Calculated properties

With optB88-vdW, we obtain for a neutral Co-on-Sn antisite in Zr3CoAl3Sn2 (space group P31m) (27-atom cell) (remark: doubtful: the cells may be in different spin or electronic states, so their differences needn't come from the stated change) a D(E) averaged from about 0.4 eV below to about 0.4 eV above E_F of 0.664 states/eV per atom. Calculations on a (110)-oriented ordered Mg0.5Zn0.5Zr2 surface (space group P4/mmm) (thickness t = 8.9 Å) with PBEsol yield a surface energy of 1.66 J m-2. Calculations on Br substituting for Cl (site 2 of 2) in KInCl3 (space group R3) (8.33% Br) with HSE06 yield an a-axis length of 7.612 Å, a c lattice constant of 19.75 Å, a mean shortest interatomic distance from the doping site of 2.728 Å and a change in cell volume per atom of 1.179 %. Calculations on a substitutional scandium impurity at the zirconium site (Sc_{Zr}) in Zr2RhPt3Si4 (space group P-4m2) (1 of 8 replaced) with PBEsol yield an energy of substitution of -0.22 eV. With HSE06, we obtain for Ba5Ta2Nb2O15 (space group P3m1) (remark: doubtful: it includes the strain energy of another functional's geometry) an excess enthalpy over a mechanical mixture of P-3m1 Ba5Ta4O15 and P-3m1 Ba5Nb4O15 of 0.220 meV/atom. Calculations on CoPtNi4 (space group Cmmm) with SevenNet-0 (machine-learned potential) yield an arithmetic mean of the Voigt and Reuss shear moduli of 66.83 GPa, a Hill Young's modulus E_H of 184.7 GPa, a ν (Hill average) of 0.382, a longitudinal acoustic velocity (polycrystalline average) of 5.503 km/s, a speed of sound (shear waves, polycrystal) of 2.407 km/s and a Θ_D (elastic) of 356.2 K. With LDA, we obtain for a (010)-oriented Sc2Ru3Al surface (space group Cmmm) (thickness t = 19.7 Å) a work function of 4.01 eV. With PBEsol, we obtain for the (10-10) surface of La3RhPt2Sn3 (space group P-62m) (19.7 Å film) a surface energy of 1.24 J m-2. Calculations on a neutral zinc-on-lanthanum antisite (Zn_{La}) (17-fold site) in La3Au3Zn8 (space group P-1) (vs. pure elements, 28 atoms/cell) with r²SCAN+SOC (remark: doubtful: it includes the strain energy of another functional's geometry) yield a formation enthalpy of 2.69 eV. With PBEsol, we obtain for a neutral O vacancy in Ba2CuO2F2 (space group I4/mmm) (35-atom cell) a D(E) averaged from about 0.4 eV below to about 0.4 eV above E_F of 0.097 states/eV per atom. With SevenNet-l3i5 (machine-learned potential), we obtain for a neutral Ru vacancy in RuPt2 (space group I4/mmm) (27-atom cell, Ru-rich) a formation enthalpy of 0.65 eV. Calculations on a substitutional iron impurity at the molybdenum site (Fe_{Mo}) (next to 4 S and 2 Se) in Mo3VS4Se4 (space group Imm2) (1 of 6 replaced) with rVV10 yield a D(E) averaged from about 0.4 eV below to about 0.4 eV above E_F of 0.192 states/eV per atom. Calculations on a (101)-oriented Zr4Ag surface (space group I4/m) (thickness t = 7.1 Å) with BEEF-vdW yield a D(E) averaged from about 0.2 eV below to about 0.2 eV above E_F of 1.301 states/eV per atom. Calculations on a substitutional bismuth impurity at the zirconium site (Bi_{Zr}) (next to 3 C and 3 N) in Hf5Zr2C3N4 (space group Cm) (1 of 6 replaced) with r²SCAN+D3(BJ) yield a D(E) averaged from about 0.4 eV below to about 0.4 eV above E_F of 0.219 states/eV per atom. With r2SCAN, we obtain for a substitutional indium impurity at the tin site (In_{Sn}) (site 1 of 2) in Ba4Sn3O10 (space group I4/mmm) (1 of 6 replaced) a net magnetic moment of the simulation cell (spin only) of 1 Bohr magnetons and a largest single-site spin moment (m_max) of 0.120 Bohr magnetons. Calculations on a neutral lanthanum vacancy (V_{La}) in LaPd3S4 (space group Pm-3n) (32-atom supercell) with r2SCAN yield an average displacement of first-nearest-neighbor atoms away from the defect site of -0.002 Å and a maximum host-atom displacement of 0.045 Å.